DFT results

RPBE//r2SCAN+rVV10 predicts that the reaction O-H* + GeBr4 → O-GeBr3* + HBr (first ligand exchange) on hydroxylated α-phase Al2O3(0001) at 15.3 bridging OH per nm² (1.37 nm² surface cell) (remark: not checked against measurements) has a reactant adsorption energy (negative if bound) of 0.22 eV, a reaction energy from separated reactants to separated products of 1.25 eV and a reaction energy at the best site found, after byproduct desorption and relative to the separated reactants of 1.20 eV. HSE06 on r2SCAN geometries gives an O atom (bonded to 3 In and 2 Zn at 2.05 to 2.61 Å) in amorphous In-Ga-Zn-O (In:Ga:Zn = 4:1:1) (non-defective cell, melt-quench realization 5) (remark: such values missed their lab check; a learned potential made the glass) an oxygen-17 quadrupolar coupling C_Q of -1.91 MHz. GGA-PBEsol predicts that randomly distributed substitutional W on Ir sites in Ir-Al compound IrAl (Pm-3m) (12% of Ir sites, equivalent to 6.1 per 100 total lattice sites) has a minimum interatomic distance r_min for W-W pairs of 2.47 angstrom, a minimum interatomic distance r_min for W-Ir pairs of 2.97 angstrom, a minimum interatomic distance r_min for W-Al pairs of 2.51 angstrom, a minimum interatomic distance r_min for Ir-Ir pairs of 2.92 angstrom, a minimum interatomic distance r_min for Ir-Al pairs of 2.45 angstrom and a minimum interatomic distance r_min for Al-Al pairs of 2.77 angstrom. transition-state theory on r2SCAN+rVV10 predicts that the reaction Si-CH3 + CH3OH → Si-OCH3 + CH4 of one molecule with one Si-CH3 bond in organosilicate glass (SiCOH) with CH3/Si = 1/3 (Si30C10O55H30 model) (attack at the Si of one SiO3C1 unit, 1.83 Å bond picked for low final-state energy, leaving C attached to 3 H and 1 Si at 110°, 111° and 112° to this bond) (remark: not checked against measurements; the glass is a bond-switching model; may be several orders of magnitude too high; no tunnelling or back reaction) has a common logarithm of the rate constant in s⁻¹ at T = 25 °C, given a molecule neighboring the bond of -25.7 and a base-10 logarithm of the per-bond reaction rate in s⁻¹ under equilibrium with the gas phase (p = 1 bar, T = 25 °C) of -27.1. r²SCAN gives Ge interstitial migration in titanium diboride (P6/mmm) (remark: not checked against measurements; may not be converged with the cell's size) a formation energy of the highest transition state for Ge migration, referenced to bulk Ge of 13.55 eV. PBEsol ΔSCF on r2SCAN+rVV10 geometries gives a C atom (in C8H20HfO4; bonded to 2 H, O and C; C-O 1.45 Å, C-C 1.51 Å) of reacted Hf(OEt)4 (split into C6H15HfO3 (on O) and C2H5O (on Si)) on amorphous SiO2 bearing 4.1 OH groups per square nanometer (adsorption density 0.34 nm⁻²) (remark: not checked against measurements; one small patch, and a learned potential made the glass; the surface is metastable, as it has a lower form; other products may be lower) a core-level C 1s binding-energy shift (relative to C bonded to 2 H, O and C in gaseous Hf(OEt)4) of 0.26 eV. RPBE//rev-vdW-DF2 predicts that SiH3N(CH3)2* → SiH2N(CH3)2* + H* on Co/Si-terminated CoSi(100) with 3.4 preadsorbed N(CH3)2 per nm² (1.17 nm² surface supercell) (remark: the layer rearranges into a higher form than its reference, and a lower one may exist; it may split as it lands; the reactant is unbound in this method, so this means little) has an activation energy from the adsorbed reactant of 0.09 eV. HSE predicts that a Mo dopant on an In site in cubic indium(III) phosphide (F-43m) (lowest formation energy configuration for each q) (remark: the spin is unsure; a doubtful electronic state) has a defect level E(+1/0) − Ev, hydrostatic strain with ΔV/V₀ = -1.5% of 1.024 eV, a defect level E(+1/0) − Ev, hydrostatic strain with ΔV/V₀ = +1.5% of 1.059 eV, a (+1/0) charge transition level above the VBM at -2% biaxial strain in the (001) plane of 0.931 eV, a (+1/0) charge transition level above the VBM at +2% biaxial strain in the (001) plane of 0.929 eV, a (+1/0) charge transition level above the VBM at -1% strain under uniaxial stress along [110] of 0.981 eV and a (+1/0) charge transition level above the VBM at +1% strain under uniaxial stress along [110] of 1.020 eV. HSE gives a Rh interstitial defect in beta-silicon nitride (P63/m) (charge 0, spin 1/2, about C1 symmetry, nucleus: N with 3 Si at 1.75 to 1.76 Å and 1 Rh at 2.41 Å, 2.41 Å from the atom with the most spin) a ¹⁴N isotropic hyperfine coupling constant of 17.4 MHz, an axial part b of the ¹⁴N hyperfine interaction (A∥ = a_iso + 2b) of 3.23 MHz, a quadrupolar coupling constant CQ for nitrogen-14 of -1.56 MHz, an asymmetry of the EFG tensor of 0.24, a ∫(ρ↑ − ρ↓) dV over the atom's Voronoi cell of 0.059 electrons and a l = 0 projected spin population in the atom's PAW sphere of 0.006 electrons. HSE06 on r2SCAN geometries predicts that an In atom (bonded to 5 O at 2.08 to 2.24 Å) in amorphous In-Ga mixed oxide with a molar In-to-Ga ratio of 1:2 (non-defective cell, melt-quench realization 5) (remark: such values missed their lab check, which had only other elements; a learned potential made the glass) has an indium-115 quadrupolar coupling C_Q of -149 MHz. rev-vdW-DF2 gives the CHCHCHCHCCH/Ir(100) adsorption system (remark: this method missed its lab check) an E_f (vs. CH4(g), H2(g)) of 3.87 eV. r²SCAN predicts that a Zn atom (with a share of the trapped electrons; neighbours O at 1.95, 2.00 and 2.09 Å; nearest metal Zn at 2.59 Å; 4.69 Å from the defect) at interstitial H (charge -1; as a hydroxyl; nearest metals Zn at 2.3 Å, Zn at 2.5 Å, Zn at 2.5 Å, Zn at 2.6 Å and Ga at 2.9 Å) in amorphous In-Ga-Zn-O (In:Ga:Zn = 1:1:4) (remark: not checked against measurements; a learned potential made the glass; it may ionize in a larger cell; metals trap two of the electrons, and in HSE06 such forms are almost never as stable as charge +1; includes a lasting rearrangement of the glass; without the cell's charged background, about 0.2 eV higher per unit of positive charge; with the core hole its sign may differ) has an initial-state contribution to the Zn 1s binding energy shift from the average over Zn atoms in the defect-free film of 0.76 eV and a Zn 1s binding energy shift in the initial-state approximation, relative to the same atom without the defect of 0.65 eV. GGA-PBEsol predicts that the band of the bend of SH bonded to Ge (one mode per cell) at the reacting site after the step S-H* + MoO2Cl2 → S-MoO2Cl* + HCl on SH/H-terminated Ge(100)-(2×1) (one of each per dimer, all SH on the same side of the dimer row) (1.3 nm² supercell) (remark: not checked against measurements; the product may have lower forms; rough, from few k-points) has an infrared band strength per cell, summed over the two in-plane axes of 130 km/mol. HISS predicts that the complex formed by a C dopant on an O site and an O vacancy in baddeleyite-type hafnium dioxide (at O sites with 4 Hf neighbors (average 2.20 Å) and 3 Hf neighbors (average 2.08 Å), spin moment 0 μB in the +2 charge state and 1 μB in the +1 charge state, with the +1 charge state in a metastable structure) (remark: it has rearranged away from the named sites; one charge is never the lowest (negative U); one vibration describes it poorly; such values missed their lab check) has a Huang–Rhys factor in charge state +2, starting from the geometry of charge state +1 of 64, an energy of the effective phonon mode at charge +2, 1D configuration coordinate for the +2/+1 transition of 20 meV, a Huang–Rhys factor in charge state +1, starting from the geometry of charge state +2 of 39 and an energy of the effective phonon mode at charge +1, 1D configuration coordinate for the +2/+1 transition of 27 meV. HSE06 on r2SCAN geometries predicts that an O atom (bonded to 1 In, 1 Ga and 2 Zn; 3.75 Å from the defect) at interstitial H (charge -1; as a hydroxyl; nearest metals Zn at 2.3 Å, Zn at 2.4 Å, Zn at 2.5 Å, In at 2.5 Å and Zn at 2.8 Å) in amorphous In-Ga-Zn oxide (In:Ga:Zn = 5:1:6) (remark: such values missed their lab check; a learned potential made the glass; it may ionize in a larger cell; metals trap two of the electrons, and in HSE06 such forms are almost never as stable as charge +1) has an oxygen-17 quadrupolar coupling C_Q of -1.72 MHz. r2SCAN+rVV10 gives the band of the O-H stretch of hydrogen-bonded OH bonded to three Mg (3 modes per cell) at the reacting site after the step O-H* + HfCl4 → O-HfCl3* + HCl on hydroxylated MgO(111) surface (13.1 bridging OH/nm²) (0.9 nm² supercell) (remark: such values missed their lab check in r2SCAN+rVV10; the product may have lower forms; rough for a hydrogen-bonded group) a fundamental frequency in the Morse oscillator model of 3506 1/cm. PBE0-D3(BJ)//ωB97X-D3(BJ) predicts that the gas-phase protolysis Pt(CH3)2(cod) + HBr → Pt(CH3)(cod)Br + CH4 (cod: 1,5-cyclooctadiene) (remark: the same calculation in ωB97M-V missed its lab check on activation energies) has a ΔH‡(298 K) relative to separated reactants on the singlet surface of 14.2 kJ/mol. RPBE gives N diffusion along the coincidence interface of Mo(110) with bcc Ta(110) (9:8 lattice match, 19.5° rotation, strains of 1.1% and 1.1% in Ta) (remark: the same calculation in r2SCAN missed its lab check; an idealized interface; metastable, as the host can rebuild around the defect; the defect probably lies lower away from the interface; an atom of the conductor has entered the other material) a relative energy of interstitial N, referenced to the most stable N state there of 0.00 eV. harmonic transition-state theory on RPBE//rev-vdW-DF2 gives the reaction Rh(cod)(Cp)* → Rh(cyclo[CCHCHCHCH])(cod)* + H* on Rh(211) precovered with 11.2 H per nm² (1.78 nm² cell, cod: 1,5-cyclooctadiene) (remark: an adsorbate's ring lies on the surface, and has nearly left its metal; may be too fast, as any rise to the separated fragments isn't counted; the reactant is unbound in this method, so this means little) a decadic logarithm of the forward rate coefficient in s⁻¹ at 200 °C of -5.3, a decadic logarithm of the forward rate coefficient in s⁻¹ at 300 °C of -2.1 and a decadic logarithm of the forward rate coefficient in s⁻¹ at 400 °C of 0.1. r²SCAN gives Mn substituting for Al at the coincidence interface of NiAl(110) with N-terminated wurtzite AlN(000-1) (most stable site, one solute atom per 0.93 nm², matched at 8:11 surface cells, rotated by 12.4°, AlN strained by 3.7% and -2.7%) (remark: an idealized interface, with no sites tried inside the AlN) a nearest N neighbor distance of the Mn solute of 2.22 angstrom, a nearest Ni neighbor distance of the Mn solute of 2.36 angstrom, a nearest Al neighbor distance of the Mn solute of 2.62 angstrom, a Mn solute charge from Bader analysis of 0.85 e, a Hirshfeld magnetic moment of the manganese solute of 3.86 Bohr magnetons and a site volume of the Mn solute from Voronoi tessellation of 12.3 Å³. RPBE on rescaled r2SCAN geometries gives the bound vacancy–nitrogen pair in osmium (P63/mmc) (equilibrium vacancies, 1 bar NH3 + 1 bar H2, compound formation excluded) (remark: not checked against measurements) a log₁₀ solubility of N (N/host atomic ratio) at 100 °C of -66.3, a log₁₀ solubility of N (N/host atomic ratio) at 400 °C of -36.0 and a log₁₀ solubility of N (N/host atomic ratio) at 800 °C of -21.8. r2SCAN+rVV10 predicts that the reaction Si-O + H2 → Si-H + H-O of one molecule with one Si-O bond in a-ZrSiO4 (at one 1.67 Å bond picked for a low product, with the attacked Si bonded to 4 O, and the leaving O to 1 Si and 2 Zr at angles of 98° and 105° to the bond, in the product) (remark: a learned potential made the glass) has a partial charge of the attacked silicon from Bader analysis of 3.08 e, a QTAIM charge of the leaving O atom of -1.32 e, a net atomic charge of the molecule's attacking H from Bader analysis of -0.65 e and an AIM charge on the hydrogen atom being transferred of 0.65 e. HSE06 on r2SCAN geometries gives a Zn atom (bonded to 4 O; 3.44 Å from the defect) at an O vacancy with one H 2.6 Å away (charge -1; as H on metal; the missing O was bonded to 4 Zn; the metals nearest to the vacant site are Zn at 1.5 Å, Zn at 1.6 Å, Zn at 1.8 Å, Zn at 2.1 Å and Zn at 3.5 Å) in amorphous Ga-Zn mixed oxide with a molar Ga-to-Zn ratio of 1:2 (remark: such values missed their lab check; a learned potential made the glass; metals trap two of the electrons, and in HSE06 such forms are almost never as stable as charge +1) a ⁶⁷Zn quadrupole coupling C_Q (eQV_zz/h) of -24.8 MHz. DD-PBE0 on HSE06 geometries predicts that Si on Hf's site next to Sr on Hf's site in HfZrO4 (Pc) (polar orthorhombic phase, Hf and Zr in alternate (001) planes, charge -1, spin 1/2, about C1 symmetry, nucleus: O with 1 Si at 1.68 Å, 1 Zr at 2.25 Å and 1 Sr at 2.62 Å, 2.07 Å from the atom with the most spin) (remark: this charge is never the stable one) has an isotropic hyperfine interaction with the oxygen-17 nucleus of -85.8 MHz, a ¹⁷O anisotropic HFCC A_aniso (A∥ = A_iso + 2A_aniso) of -58.0 MHz, an oxygen-17 quadrupole coupling constant (QCC) of 6.60 MHz and a ∫(ρ↑ − ρ↓) dV over the atom's Voronoi cell of 0.349 electrons.